α-cristobalite SiO2(101) with 4.9 single silanols per nm², etch step (*O)3Si(SH) + HF(g) + H2O(g) → (*O)2SiF(SH) + *OH + H2O(g) (HF breaking the Si-O back bond, with H2O as the proton's relay), 1.63 nm² cell
functional: HSE06-D3(BJ)//r²SCAN+rVV10 with a CCSD(T) cluster correction
remark: not checked against measurements; a better way to the gas may need less
desorption energy E_des of the volatile product: 0.49 eV